Calculated properties

* Si(100)-(2×1) passivated with one Br per dimer atom (two per dimer), etch step (*Si)2SiBr2 + Br(g) → (*Si)SiBr3 + *Si• (Br• breaking the Si-Si back bond; once the site has reacted with 1 Br2), cell area 1.18 nm²: r2SCAN+rVV10 (remark: this method missed its lab check on barriers; a barrierless path may exist; a lower path may exist; includes the strain of a crowded layer; its electronic state is in doubt; one ligand starts as a bridge to another atom; other bonds change too; semilocal DFT tends to lower or remove radicals' barriers; the saddle covers only part of the step) E(TS) − E(adsorbed state) 0.59 eV
* α-cristobalite SiO$_2$(101) at a single-silanol coverage of 4.9 groups/nm², etch step (*O)SiF3 + CHF3(g) → *OCHF2 + SiF4(g) (CHF3 breaking the last Si-O back bond; once the site has reacted with 2 HF), in-plane cell area of 1.63 nm²: HSE06-D3(BJ)//r2SCAN+rVV10 with a ωB97M-V cluster correction (remark: r2SCAN+rVV10 missed its lab check on barriers) E$_{act}$ (adsorbed reactants → TS) 2.61 eV, barrier height relative to the separated reactants 2.33 eV, E$_a$,rev (from adsorbed products) 2.71 eV, overall reaction barrier, taken as the greatest climb from any state to a later one on the energy profile including desorption 2.61 eV